Calculated properties

Pd3Cd2In2 in R-3m was studied in r2SCAN, where its Drude plasma frequency equals 6.00 eV, its Fermi-surface rms average of v_F equals 9.30 ×10⁵ m/s, its electrical resistivity times electron MFP equals 13.4 ×10⁻¹⁶ Ω m², its smallest principal plasma frequency equals 4.78 eV, its largest intraband plasma frequency equals 6.53 eV and its resistivity–mean free path product along the best axis equals 11.7 ×10⁻¹⁶ Ω m².